Computed values

Crystal & Case & Theory & Remark & Shortest bond length between an S atom of the adsorbate and an Ta atom of the surface [angstrom] \\
\hline
BuSH adsorbed on bare cubic TaN(100), distorted & molecularly adsorbed at 0.65 per nm² & rev-vdW-DF2 & the thin slab distorts; the surface is metastable, as it has a lower form & 2.63 \\